When WSTe (R3m) (+2% biaxial strain parallel to (0001), zero out-of-plane strain) is calculated with r²SCAN+rVV10, the energy relative to the unstrained cell is 11.57 meV/atom and the mean in-plane stress, positive in tension is 4.165 GPa.

We ran GFN1-xTB (tight binding) on GeSiC2 (P-4m2) ((001) in-plane biaxial strain of -1.2%) and found that its energy relative to the unstrained cell is 3.461 meV/atom and its mean in-plane stress, positive in tension is -3.969 GPa.

When AlGa3P2Sb2 (Cmm2) (uniaxially strained by +4.5% along [001]) is calculated with SevenNet-0 (machine-learned potential), the energy relative to the unstrained cell is 8.140 meV/atom and the uniaxial stress, positive in tension is 2.403 GPa.

We ran r²SCAN+rVV10 on LaLuNb2O8 (Cm) (+2% biaxial strain in the (001) plane) and found that its energy relative to the unstrained cell is 8.230 meV/atom and its mean in-plane stress, positive in tension is 4.916 GPa.

When CuInTe2 (copper indium telluride) (I-42d) ((110) in-plane biaxial strain of -0.5%) is calculated with DFT-PBEsol, the energy relative to the unstrained cell is 0.413 meV/atom and the mean in-plane stress, positive in tension is -0.453 GPa.

We ran r²SCAN+D3(BJ) on SnAuLa (P63mc) ((0001) in-plane biaxial strain of -1%) and found that its energy relative to the unstrained cell is 2.307 meV/atom and its mean in-plane stress, positive in tension is -1.499 GPa.

When Al4As3Sb (Pmm2) ((001) in-plane biaxial strain of +1%) is calculated with DFT-r2SCAN, the energy relative to the unstrained cell is 1.645 meV/atom and the mean in-plane stress, positive in tension is 1.071 GPa.

When LuSb2O4Cl (P4/mmm) (+0.8% biaxial strain in the (100) plane) is calculated with DFT-PBEsol, the energy relative to the unstrained cell is 0.764 meV/atom and the mean in-plane stress, positive in tension is 1.009 GPa.